[r2SCAN on HSE06 geometries] Si2N2O [Cmc21], Bi on Si's site, charge -2, spin 1/2, about C1 symmetry, nucleus: N with 2 Si at 1.64 Å, 2.65 Å from the atom with the most spin (remark: this charge is never the stable one): ∫(ρ↑ − ρ↓) dV over the atom's Voronoi cell = 0.120 electrons